DFT results

We ran r2SCAN+U on Cs4KBaNi6O12 (P-1) and found that its volume is 17.3 Å³/atom.